DFT results

1. monoclinic HfO₂, V_O-N_O, q = -1, 4-fold coordinated O site, host O–Hf bond lengths 2.14–2.25 Å: r2SCAN meta-GGA (remark: such values missed their lab check, which had only other elements; the frozen core may make Hf's shifts 10 to 20% too large) initial-state Hf 4f BE shift vs. pristine bulk (one atom at 1.7 Å from the defect center, lower-valued of 2 distinct environments there) -0.89 eV, initial-state Hf 4f core-level binding energy shift relative to the pristine crystal for an atom 1.7 Å from the defect center (higher value of 2 inequivalent site types at that distance) -0.69 eV, ΔE_B(Hf 4f) relative to the perfect crystal (initial state, mean of 2 atoms 2.9 Å from the defect centre) -0.49 eV, initial-state Hf 4f core-level binding energy shift relative to the pristine crystal for an atom 3.2 Å from the defect center -0.35 eV, initial-state Hf 4f core-level binding energy shift relative to the pristine crystal for an atom 3.3 Å from the defect center -0.30 eV